Computed values

Compound  Symmetry  Functional  Remark  Total magnetic moment per atom [Bohr magnetons per atom]
Al<sub>24</sub>Sc<sub>7</sub>BiN<sub>32</sub>  Cmm2  r²SCANh  -  0.00
C40 VSi<sub>2</sub>  -  r2SCAN  the magnetic order is undecided  0.07
BiAlB<sub>2</sub>O<sub>6</sub>  R-3  HSEsol  -  0.00
SnGa<sub>26</sub>N<sub>27</sub>  Fm-3m  r²SCANh  -  0.00
Sc3ReO  C2/m  r2SCAN  -  0.00
La<sub>5</sub>CaS<sub>8</sub>  I-4  r²SCAN+rVV10  -  0.00
SnPd<sub>3</sub>Mn<sub>2</sub>  C2/m  r2SCAN  the magnetic order is undecided  0.00
ordered Ba<sub>2</sub>SiTe<sub>2.5</sub>Se<sub>1.5</sub>  P1  r²SCAN+rVV10  -  0.00
PdCsAs  Immm  r2SCAN  -  0.00
As<sub>4</sub>Se<sub>4</sub>  P2<sub>1</sub>/c  r²SCAN+rVV10  -  0.00
Co3Ni7  C2/m  r2SCAN  -  1.08
Sn<sub>15</sub>TiTe<sub>16</sub>  Im-3m  r²SCAN+rVV10  the magnetic order is undecided  0.06